Calculated properties

Calculations on the •Ge≡Ge3 defect near the GeO2/Ge(001) interface (1.5 Å into the Ge from interface 2, total charge -1, reaction: Ge-H → bare Ge + H in a nearby bond) with DFT-r2SCAN (remark: one path at one site in one model; the bonds that change differ from those named; the products have a lower arrangement; not checked against measurements) yield an energy of the final state relative to the neutral passivated site alone and an electron at the conduction edge of Ge of 1.41 eV.